Simulation summary

SiO2(0001) α-quartz slab, initially clean with siloxane termination, following replacement of oxygen by chlorine (0.7 O nm⁻², 2 Cl for each), periodic surface cell, 1.44 nm² in area
functional: r2SCAN+rVV10
remark: from a provisional projection
⟨ICOHP⟩ of intact Si–O back bonds, before modification, surface Si sites taking up 1 added Cl: -9.12 eV
final-state average ICOHP of the unbroken back bonds to O of surface Si atoms having 1 added Cl neighbors: -8.92 eV

amorphous HfO2 with 6.7 OH per nm², after replacing 3.3 OH per nm² by F, 1.20 nm² cell
functional: r2SCAN+rVV10
remark: a rebuilt layer, which a real surface needn't reach; from a provisional projection; one patch of a glass that a learned potential made
⟨ICOHP⟩ of intact Hf–O back bonds, before modification, surface Hf sites taking up 2 added F: -5.00 eV
final-state average ICOHP of the unbroken back bonds to O of surface Hf atoms having 2 added F neighbors: -5.07 eV

OH-terminated amorphous InGaZnO4 (restructured, HCl uptake of 0.9 molecules nm⁻²), periodic surface cell, 1.16 nm² in area
functional: r2SCAN+rVV10
remark: a rebuilt layer, which a real surface needn't reach; from a provisional projection; one patch of a glass that a learned potential made
⟨ICOHP⟩ of intact In–O back bonds, before modification, surface In sites taking up 1 added Cl: -3.20 eV
final-state average ICOHP of the unbroken back bonds to O of surface In atoms having 1 added Cl neighbors: -3.12 eV

bixbyite-type Y2O3(111) prehydroxylated with 3.1 OH/nm² in bridge sites, after uptake of 3.1 HF/nm², periodic surface cell, 1.94 nm² in area
functional: r2SCAN+rVV10
remark: a rebuilt layer, which a real surface needn't reach; from a provisional projection
⟨ICOHP⟩ of intact Y–O back bonds, before modification, surface Y sites taking up 1 added F: -3.54 eV
final-state average ICOHP of the unbroken back bonds to O of surface Y atoms having 1 added F neighbors: -3.28 eV

HF-adsorbed anatase TiO2(101) (7.8 HF/nm², initially bare), periodic surface cell, 1.16 nm² in area
functional: r2SCAN+rVV10
remark: a rebuilt layer, which a real surface needn't reach; from a provisional projection
⟨ICOHP⟩ of intact Ti–O back bonds, before modification, surface Ti sites taking up 1 added F: -4.27 eV
final-state average ICOHP of the unbroken back bonds to O of surface Ti atoms having 1 added F neighbors: -4.20 eV

hydroxylated MgO(111), with 13.1 bridging OH per nm², after adsorbing 6.6 HF per nm², 0.92 nm² cell
functional: r2SCAN+rVV10
remark: a rebuilt layer, which a real surface needn't reach; from a provisional projection
⟨ICOHP⟩ of intact Mg–O back bonds, before modification, surface Mg sites taking up 1 added F: -1.42 eV
final-state average ICOHP of the unbroken back bonds to O of surface Mg atoms having 1 added F neighbors: -1.42 eV

HF-adsorbed a-Al2O3 (2.7 HF/nm², initially bare surface), periodic surface cell, 1.11 nm² in area
functional: r2SCAN+rVV10
remark: a rebuilt layer, which a real surface needn't reach; from a provisional projection; one patch of a glass that a learned potential made
⟨ICOHP⟩ of intact Al–O back bonds, before modification, surface Al sites taking up 1 added F: -5.74 eV
final-state average ICOHP of the unbroken back bonds to O of surface Al atoms having 1 added F neighbors: -5.22 eV

originally bare (10-10) face of wurtzite-type ZnO after uptake of 4.5 HBr molecules per square nanometer, periodic surface cell, 1.34 nm² in area
functional: r2SCAN+rVV10
remark: from a provisional projection
⟨ICOHP⟩ of intact Zn–O back bonds, before modification, surface Zn sites taking up 1 added Br: -2.41 eV
final-state average ICOHP of the unbroken back bonds to O of surface Zn atoms having 1 added Br neighbors: -1.87 eV